r2SCAN+rVV10 gives a surface Ta atom (bonded to 9 Ta, and to N of the adsorbate; 0.1 Å above the adsorbate-free surface's top heavy atom) beside reacted NO (split into N (on Ta) and O (on Ta)) on clean (110) surface of tantalum (adsorbed at an areal density of 0.81/nm²) (remark: other products may be lower) a shortest Ta–Ta bond length of 2.72 angstrom, a length of the longest tantalum–tantalum bond of 3.29 angstrom and a substrate–adsorbate bond distance d(Ta–N) of 2.01 angstrom.